Compound; Symmetry; Case; measured; Functional; Remark; Result
B2 AlRh; Pm-3m; -; -; DFT-PBE; -; volume 13.6 Å³ per atom
rhombohedral BiSbSe3; R3m; -; -; PBE+D3; -; "shear modulus (Hill average) 21.38 GPa; Young's modulus (Hill average) 52.19 GPa; elastic constant C11 86.68 GPa; elastic constant C12 22.43 GPa; elastic constant C13 18.00 GPa; elastic constant C33 29.53 GPa"
monoclinic GeSi2; C2/m; -; -; MACE-MPA-0 (machine-learned potential); -; lowest optical phonon at the zone centre (negative if imaginary) 108.9 cm⁻¹
IrAl5; R-3c; +1.6% biaxial strain in the (0001) plane; -; PET-OMat-S (machine-learned potential); -; "energy relative to the unstrained cell 4.262 meV/atom; mean in-plane stress, positive in tension 2.580 GPa"
orthorhombic RhIr; Pmm2; -; -; TPSS; doubtful: it includes the strain energy of another functional's geometry; energy relative to the Pmmm order -9.128 meV/atom
GaIn3S4; -; sheet; -; DFT-PBEsol; doubtful; ionization energy 6.43 eV
BiSbSeTe2; -; sheet; -; DFT-HSE06; -; electron affinity 4.44 eV
tetragonal ZrTiPb2O6; P4/mmm; -; -; mBJ; -; hole mass (harmonic mean over directions) 0.558 m_e
Re2CoSi; F-43m; -; -; DFT-PBE; doubtful: the cell is unstable against strain in DFT; "elastic constant C11 258.3 GPa; elastic constant C12 278.2 GPa; elastic constant C44 81.78 GPa"
orthorhombic PdPtGe2; Pmn21; -; -; SCAN; -; density of states within about 0.2 eV of the Fermi level 0.257 states/eV per atom
tetragonal Cu2PtCo; P4mm; -; -; DFT-PBE; -; "density of states within about 0.2 eV of the Fermi level 0.655 states/eV per atom; mean Fermi velocity 3.659 10⁵ m/s; spin polarisation near the Fermi level -40.48 %; largest spin moment on one atom 1.706 μB"
rhombohedral Al2BiScO6; R3; -; -; DFT-PBEsol; doubtful: it includes the strain energy of another functional's geometry; formation energy -2.71 eV per atom
BiScO3; R3c; -; -; DFT-HSE06; -; calculated smallest direct gap 4.269 eV
rhombohedral GaBP2; R3m; constrained to the AlBP2 lattice; -; PET-OMat-S (machine-learned potential); -; "elastic constant C44 65.29 GPa; Poisson's ratio (Hill average) 0.214; longitudinal speed of sound in a polycrystal 7.294 km/s; transverse speed of sound in a polycrystal 4.400 km/s; elastic Debye temperature 572.8 K"
PbCrF5; P21/c; -; -; PBE+U; -; "lattice constant a 5.838 Å; lattice constant b 10.82 Å; lattice constant c 7.865 Å; β of the conventional cell 109.6 °"
hexagonal CdSe; -; -; band gap 1.8 eV (0 K); DFT-HSE06; -; calculated smallest direct gap 1.634 eV